Formula  Space group  Case  Method  Remark  Zr-91 spin-dipolar hyperfine constant A_dip (A∥ = A_iso + 2A_dip) [MHz]
m-zirconium(IV) oxide  -  defect pair of gallium at the zirconium position and lanthanum at the zirconium position (GaZr–LaZr), charge -1, spin 1/2, about C1 symmetry, nucleus: Zr with 7 O at 2.07 to 2.22 Å, 2.18 Å from the atom with the most spin  hybrid DFT (HSE06)  this charge is never the stable one; the isotropic part lacks core polarization  0.29
HfZrO4  Pc  W on Hf's site next to interstitial H, polar orthorhombic phase, Hf and Zr in alternate (001) planes, charge -2, spin 1/2, about C1 symmetry, nucleus: Zr with 7 O at 2.05 to 2.22 Å, 3.44 Å from the atom with the most spin  DD-PBE0 on HSE06 geometries  hardly checked against measurements for such a metal; the isotropic part lacks core polarization  -0.56